Simulation summary

1. In-Ga-Zn oxide (amorphous, 5:1:6 metal atomic ratio), O atom (bonded to 1 In and 3 Zn at 1.93 to 2.10 Å), defect-free, melt-quenched sample 1: DFT (r2SCAN) (remark: such values missed their lab check; a learned potential made the glass) C_Q (e²qQ/h) of ¹⁷O 2.38 MHz, electric-field-gradient (EFG) asymmetry η 0.87